Computed values

* transition state for the gas-phase ligand-exchange reaction MoO$_2$Cl$_2$ + SiH(CH$_3$)$_3$ → MoH(O)$_2$Cl + SiCl(CH$_3$)$_3$, singlet path: ωB97X-D3(BJ) magnitude of the imaginary frequency 175 cm-1, Mo-Si distance (additional bond between the two reactants) 3.22 Å, Mo-Si Mayer bond order (additional bond between the two reactants) 0.18, total Hirshfeld charge on the first reactant's atoms -0.16 e
* W at the Σ9 (221)[1$\bar{1}$0] symmetric tilt grain boundary in fcc Cu, 1.3 solute atoms per nm²: RPBE (remark: the same calculation in r2SCAN missed its lab check) segregation energy from its most stable site in bulk Cu (negative if bound) (most stable site) -0.14 eV
* β-Si3N4 (P63/m), H on N's site, 2c (on the threefold axis) N site, neutral, H relaxed off the site: r²SCAN displacement of H from the lattice site 0.69 Å
* gaseous Si(OtBu)⁻, triplet, anion of: (tert-butoxo)silicon: ωB97X-D3(BJ) Hirshfeld charge on the Si atom -0.57 e, Hirshfeld charge on the tert-butoxo ligand -0.43 e, Hirshfeld spin population on the Si atom 1.72, Hirshfeld spin population on the tert-butoxo ligand 0.29
* diamond cubic Si, substitutional zinc dopant adjacent to a substitutional zinc dopant, charge 0, spin 1, about D3d symmetry, nucleus: Si with 4 Si at 2.35 to 2.36 Å, 5.87 Å from the atom with the most spin, mean of 12 alike: PBEsol on HSE06 geometries (remark: the ground state is unsure; probably depends on the cell's size; the isotropic part lacks core polarization) isotropic ²⁹Si hyperfine coupling a -0.44 MHz, axial ²⁹Si hyperfine coupling b (A∥ = a + 2b) -0.55 MHz
* La$_2$O$_3$(0001) (hexagonal, hydroxylated, 10.0 OH/nm²), reaction OH* + aniline → NHPh* + H2O, 1.20 nm² cell: HSE06-D3(BJ)//r2SCAN+rVV10 (remark: r2SCAN+rVV10 missed its lab check on barriers; the slab has a lower form; the surface has many forms, and lower ones may exist) transition-state energy (relative to the separated reactants) -0.94 eV
* H2O2 adsorbed on hydroxylated monoclinic HfO2(-111), with 2.3 terminal OH, 2.3 bridging OH and 2.3 H2O per nm², coverage 0.76 per nm², intact: r2SCAN+rVV10 shortest bond from adsorbate O to surface Hf 2.30 Å, shortest hydrogen bond (O-H···O, from the adsorbate's H to the acceptor) 1.50 Å, largest change in O-H bond length on adsorption 0.075 Å, largest change in O-O bond length on adsorption 0.005 Å
* gas-phase dipolar dissociation e⁻ + Mo(C$_2$H$_4$)(CO)$_5$ → Mo(C$_2$H$_4$)(CO)$_4$⁻ + CO⁺ + e⁻: r2SCAN-D4//ωB97X-D3(BJ) (remark: not checked against measurements) thermochemical threshold energy at 0 K 13.63 eV
* otherwise H-covered Si(001)-2×1, reaction Si2H6(g) → SiH3* + SiH3* (dissociative adsorption; SiH3 goes to the Si atom and SiH3 to the Ga atom) at the two atoms of one dimer (bare Si and bare Ga), 2.36 nm² cell: HSE06-D3(BJ)//r2SCAN+rVV10 with a ωB97M-V cluster correction (remark: not checked against measurements) adsorption energy before reaction (negative if bound) -0.50 eV
* zinc blende SiGe (F$\bar{4}$3m, No. 216), silicon vacancy defect, an ordered alloy, charge -1, spin 3/2, about Td symmetry: PBEsol on HSE06 geometries net spin on all the Ge atoms 1.82 electrons, net spin on all the Si atoms 1.18 electrons
* amorphous form of InGaZnO$_4$, O atom (bonded to 2 In and 1 Zn at 1.92 to 2.07 Å), defect-free, quenched sample 8: r²SCAN (remark: such values missed their lab check; a learned potential made the glass) quadrupole coupling C_Q of ¹⁷O 5.11 MHz, field-gradient asymmetry η 0.54
* bare TiN(100), bis(cyclopentadienyl)ruthenium adsorbed on a full inhibitor layer of trimethoxy(propyl)silane (bound by Si(nPr)(OMe)3 → SiC5H13O2* + CH3O*; 1.7 per nm²), less one molecule per cell,, 1.78 nm² cell: optB88-vdW//r2SCAN+rVV10 (remark: not checked against measurements) molecular adsorption energy (negative if bound) -1.03 eV
* gallium dangling bond back-bonded to three arsenic atoms near the interface of HfO$_2$ with the (110) surface of GaAs, 0.9 Å into the GaAs from interface 1, the upper (110) face of GaAs against HfO2: HSE06 (remark: one site in one model) net spin moment (charge state 0) 1 μB, length of the Ga atom's shortest bond, to As (charge state 0) 2.491 Å, intrinsic atomic orbital (IAO) charge of the Ga atom (charge state 0) -0.05 e, largest Hirshfeld spin of one atom, on Ga (charge state 0) 0.45 μB
* single Ru adatom on a pseudomorphic Rh bilayer on Ru(0001): r2SCAN+rVV10 (remark: not checked against measurements; the program warned about an electronic state; functionals disagree on its spin; the slab's magnetism may be an artefact; the added element's arrangement is assumed) hopping diffusion barrier in the easiest direction 0.187 eV
* amorphous Ga2O3, Ga atom (with a share of the trapped electrons; neighbours O at 1.91, 1.95 and 2.01 Å; nearest metal Ga at 2.45 Å; 1.63 Å from the defect) at an O vacancy holding one H (charge -1; as H on metal; the missing O was bonded to 3 Ga; nearest metals Ga at 1.1 Å, Ga at 1.6 Å, Ga at 2.5 Å, Ga at 3.1 Å and Ga at 3.4 Å): HSE06 ΔSCF on r2SCAN geometries (remark: not checked against measurements; a learned potential made the glass; metals trap two of the electrons, and in HSE06 such forms are almost never as stable as charge +1; without the cell's charged background, about 0.2 eV higher per unit of positive charge) core-level Ga 2p binding-energy shift (relative to its element's mean in the defect-free film) -0.07 eV
* the transition state of the gas-phase protolysis Co(CH2CHCH2)(CO)3 + HCOOH → Co(HCOO)(CO)3 + CH3CHCH2, singlet path: ωB97X-D3(BJ) Co-C distance (breaking bond) 2.11 Å, Co-C Mayer bond order (breaking bond) 0.78, H-O distance (breaking bond) 1.31 Å, H-O Mayer bond order (breaking bond) 0.36, Co-O distance (forming bond) 2.16 Å, Co-O Mayer bond order (forming bond) 0.31
* bare NiAl(110), surface Ni atom (bonded to 6 Al and 4 Ni, and to Cl of the adsorbate; 0.1 Å below the adsorbate-free surface's top heavy atom) beside reacted SiMe2Cl2 (split into C2H6ClSi (on Al and Ni) and Cl (on Al and Ni)), coverage 1.08 per nm²: r2SCAN ΔSCF on r2SCAN+rVV10 geometries (remark: its lab check passed, but had no case like this; other products may be lower) core-level Ni 2p3/2 binding energy (from the Fermi level, calibrated to one measured line) 852.50 eV, core-level Ni 2p3/2 binding-energy shift (relative to the substrate's own line) -0.37 eV, initial-state part of the Ni 2p3/2 shift (relative to the substrate's own line) -0.29 eV, final-state (screening) part of the Ni 2p3/2 shift (relative to the substrate's own line) -0.08 eV
* gaseous GeCl3(OH)⁺, doublet, cation of: trichloro(hydroxy)germane: ωB97X-D3(BJ) highest Hirshfeld spin population on one Cl atom 0.50, Hirshfeld spin population on the hydroxo ligand 0.00
* Al-substituted rutile TiO$_2$ with interstitial hydrogen (8-f.u. supercell, 1 Al_Ti, 1 H_i), lowest arrangement found, (101) film clamped to the lattice of IrO2, space group P1: r2SCAN+rVV10 (remark: not checked against measurements; for one orientation of the dopants) strain energy relative to the stress-free cell 7.8 meV per formula unit, mean in-plane stress (positive if tensile) -2.3 GPa, strain imposed on the film's plane through the basal lattice constant (positive if tensile) -2.29 %, strain imposed on the film's plane through lattice constant c (positive if tensile) 7.42 %
* one Re atom on substrate-free monolayer 1H-MoS$_2$ with a Mo-centred vacancy including three of its first-shell S atoms (cut from the top face): HSE06+rVV10 on r2SCAN+rVV10 geometries (remark: the same calculation in r2SCAN+rVV10 missed its lab check) energy relative to an adatom on the pristine sheet (at its deepest site) -6.64 eV
* bare W(110), MoCl5 adsorbed on a full inhibitor layer of pyrrole (bound by pyrrole → C4H4N* + ½ H2; 4.7 per nm²), 1.48 nm² cell: transition-state theory on rev-vdW-DF2//r2SCAN+rVV10 (remark: not checked against measurements; each molecule is taken to wait as the bound ion; the adsorbed precursor is ionized, so this holds only at about one per cell; with estimated vibrations) Arrhenius activation energy of molecular desorption (400 °C) 1.76 eV, log10 of the rate constant of molecular desorption in s⁻¹ (250 °C) -0.2, log10 of the rate constant of molecular desorption in s⁻¹ (400 °C) 3.6, log10 of the rate constant of molecular desorption in s⁻¹ (550 °C) 6.0
* surface reaction HCl* + O* → OH* + Cl* on the Al/Sc-terminated Al$_3$Sc(111) surface: rev-vdW-DF2 (remark: not checked against measurements) reaction energy (each species adsorbed separately) -0.70 eV
* L10 PdZn, (111) top surface, current along [1-10], single crystal with fully diffuse surfaces: r2SCAN + a Boltzmann size-effect model (remark: not checked against measurements; its bulk resistivity comes from a calculation that missed its lab check) thin-film resistivity at 295 K (5 nm thick) 17.9 μΩ cm, thin-film resistivity at 295 K (10 nm thick) 11.5 μΩ cm, thin-film resistivity at 295 K (20 nm thick) 8.16 μΩ cm
* gaseous GeCpCl3, name: trichloro(cyclopentadienyl)germane: ωB97X-D3(BJ) shortest Ge-C distance (center to ligand) 1.945 Å, longest Ge-C distance (center to ligand) 3.579 Å, shortest Ge-Cl distance (center to ligand) 2.118 Å, longest Ge-Cl distance (center to ligand) 2.130 Å, smallest Cl-Ge-Cl angle 107 degrees, largest Cl-Ge-Cl angle 108 degrees
* α-quartz SiO2 (P3221), As on Si's site next to P on Si's site, charge -1, spin 1/2, about C1 symmetry, nucleus: O with 1 Si at 1.59 Å and 1 As at 1.82 Å, 1.82 Å from the atom with the most spin: DD-PBE0 on HSE06 geometries (remark: this charge is never the stable one) isotropic ¹⁷O hyperfine coupling a -10.3 MHz, axial ¹⁷O hyperfine coupling b (A∥ = a + 2b) -6.60 MHz, quadrupole coupling eQVzz/h of ¹⁷O -6.93 MHz, net spin on the atom (in its Voronoi cell) 0.047 electrons
* CaCu$_2$Ge$_2$ (I4/mmm, No. 139), (101) top surface, current along [010], single crystal with fully diffuse surfaces: r2SCAN + a Boltzmann size-effect model (remark: not checked against measurements; its bulk resistivity comes from a calculation that missed its lab check) thin-film resistivity at 295 K (5 nm thick) 26.4 μΩ cm, thin-film resistivity at 295 K (10 nm thick) 19.2 μΩ cm, thin-film resistivity at 295 K (20 nm thick) 15.3 μΩ cm
* dissociative ionization of gas-phase CHF=CF by electron impact to give F⁺ + CHFC + 2e⁻, parent molecule: 1,2-difluorovinyl radical: B2GP-PLYP-D3(BJ)//ωB97X-D3(BJ) (remark: not checked against measurements) thermochemical threshold energy at 0 K 21.73 eV
* amorphous Si$_{28}$B$_6$P$_4$O$_{75}$ (BPSG, 3 B : 2 P : 14 Si), reaction Si-O + H2 → Si-H + H-O of one molecule with one Si-O bond, at one 1.62 Å bond picked as typical, with the attacked Si bonded to 4 O, and the leaving O to 2 Si at an angle of 136° to the bond: r2SCAN+rVV10 (remark: this method missed its lab check on reaction energies; the glass is a bond-switching model) free energy of reaction (each gas at 1 bar, 25 °C) 1.81 eV, free energy of reaction (each gas at 1 bar, 400 °C) 2.29 eV, free energy of reaction (each gas at 1 bar, 900 °C) 2.92 eV
* isolated system of one neutral ruthenium atom and one neutral lanthanum atom, lowest electronic state found, relative to the separate atoms: scalar-relativistic PBE0 (remark: not checked against measurements) interaction energy (0.8 Å apart) 656.9 eV, interaction energy (0.9 Å apart) 410.6 eV, interaction energy (1 Å apart) 252.4 eV, interaction energy (1.1 Å apart) 152.9 eV, interaction energy (1.2 Å apart) 91.26 eV, interaction energy (1.3 Å apart) 53.17 eV
* monoclinic ZrO$_2$, fluorine on the oxygen site adjacent to an oxygen vacancy defect, charge 0, spin 1/2, on the O site with 4 Zr at a mean 2.21 Å and the O site with 3 Zr at a mean 2.09 Å, about C1 symmetry, nucleus: Zr with 6 O at 2.06 to 2.26 Å, 3.34 Å from the atom with the most spin: DD-PBE0 on HSE06 geometries (remark: hardly checked against measurements for such a metal; the orbital term is left out, and may be large; the isotropic part lacks core polarization) axial ⁹¹Zr hyperfine coupling b (A∥ = a + 2b) -4.47 MHz
* bare Co(0001) slab, reaction [C2H3O2]* + HfCl4 → Cl* + [C2H3O2]HfCl3* at a full inhibitor layer of acetic acid (bound by AcOH → C2H3O2* + ½ H2; 6.8 per nm²), 1.47 nm² cell, gas at 10 Pa: transition-state theory on r2SCAN+rVV10 (remark: not checked against measurements; from a constrained structure, not a true saddle; the top may be a constrained point on the way into the layer; with estimated vibrations) Arrhenius activation energy of the reaction from the adsorbed state (250 °C) 0.24 eV, log10 of the prefactor of the reaction from the adsorbed state in s⁻¹ (250 °C) 13.2, log10 of the rate constant of the reaction from the adsorbed state in s⁻¹ (250 °C) 10.9, log10 of the reverse rate constant in s⁻¹ (250 °C) 1.8, log10 of the forward rate per site in s⁻¹, ignoring the reverse reaction (250 °C) 0.9
* amorphous Zn$_2$SiO$_4$ network, reaction Zn-O + H2O → Zn-OH + H-O of one molecule with one Zn-O bond, at one 1.93 Å bond picked for a low transition state, with the attacked Zn bonded to 4 O, and the leaving O to 1 Si and 2 Zn at angles of 107° and 117° to the bond: PBE0-D3(BJ) on r2SCAN+rVV10 geometries (remark: barely checked against measurements; a learned potential made the glass; other bonds change too; probably about 0.2 eV too low, to judge by coupled cluster on molecules; the search is unsure in glasses with a metal; includes the molecule's move from another atom, where it may react more easily; the attacked bond doesn't fully break) activation barrier (from the molecule's lowest state beside the bond) 0.26 eV